DFT results

TaPtGa [F-43m], holes by r2SCAN+SOC (remark: The undoped crystal's own electrons and holes change the coefficient by 10 μV/K or more up to 10¹⁸ per cm³ at 900 K, and the second set's often at heavier doping and lower temperature too. Those values hang on the gap, and on giving electrons and holes the same relaxation time. HSE06 gives these bands a gap of 1.49 eV) → S (600 K, doping 1e+18 cm⁻³) 666 μV/K, S (600 K, doping 1e+19 cm⁻³) 469 μV/K, S (600 K, doping 1e+20 cm⁻³) 277 μV/K, S (600 K, doping 1e+21 cm⁻³) 127 μV/K
CdGe2O5 [P-1], at 600 K by DFT (r2SCAN) → size of cubic forces relative to harmonic forces in per cent for classical thermal motion 19, percent of heat-carrying phonon scattering due to four-phonon processes 21, off-diagonal contribution to lattice thermal conductivity in percent 32
SrV2(P2O7)2 [P-1] by hybrid DFT (HSE06) → electronic dielectric constant 2.90, RI 1.70, optical anisotropy Δn 0.056, normal-incidence reflectance below the band gap 0.068, high-frequency polarizability α_∞ 24.0 Å³ per formula unit
Zn2SiTe4 [I-42m] by r2SCAN+rVV10 and r2SCAN (remark: signs depend on the cell's orientation) → piezoelectric charge constant (d14) -1.6 pC/N, piezoelectric charge constant (d36) -3.4 pC/N
Ba2SrS3 [P-3m1] by r2SCAN+rVV10 → square root of the per-axis mean-square displacement (MSD) of Ba at 0 K 0.039 angstrom, square root of the per-axis mean-square displacement (MSD) of Sr at 0 K 0.043 angstrom, square root of the per-axis mean-square displacement (MSD) of S at 0 K 0.056 angstrom
thallium indium disulfide (TlInS2) [R-3m] by DFT (r2SCAN) → frequency of the highest polar LO mode 285 1/cm
Ba3(BO3)(PO4) [P6_3mc] by DFT (r2SCAN) (remark: signs depend on the cell's orientation) → d31 (SHG) -0.53 pm/V, d33 (SHG) -0.52 pm/V
Nb2Co2GaBi [I-42d], holes by HSE06+SOC → S (600 K, doping 1e+18 cm⁻³) 699 μV/K, S (600 K, doping 1e+19 cm⁻³) 503 μV/K, S (600 K, doping 1e+20 cm⁻³) 318 μV/K, S (600 K, doping 1e+21 cm⁻³) 175 μV/K
GeTa2O6 [Cc], conduction electrons by r2SCAN+SOC → S (300 K, doping 1e+18 cm⁻³) -698 μV/K, S (300 K, doping 1e+19 cm⁻³) -500 μV/K, S (300 K, doping 1e+20 cm⁻³) -304 μV/K, S (300 K, doping 1e+21 cm⁻³) -119 μV/K
lithium neodymium tetraphosphate (LiNdP4O12) [C2/c] by DFT (r2SCAN) → square root of the per-axis mean-square displacement (MSD) of Li at 298 K 0.113 angstrom, square root of the per-axis mean-square displacement (MSD) of Nd at 298 K 0.075 angstrom, square root of the per-axis mean-square displacement (MSD) of P at 298 K 0.077 angstrom, square root of the per-axis mean-square displacement (MSD) of O at 298 K 0.102 angstrom
Mn2CrVSe6 [R3], at 600 K by DFT (r2SCAN) (remark: metallic, and in good metals electrons carry most of the heat; the lattice part leaves out scattering by electrons, so may be too high) → a-axis phonon thermal conductivity κ_ph 2.2 W/m·K, κ_lat (b axis) 2.2 W/m·K, phonon thermal conductivity parallel to c 2.9 W/m·K
Cu2ScGaO4 [P-3m1] by DFT (r2SCAN) → mass-specific isochoric heat capacity at 298 K 0.508 kJ/(kg K)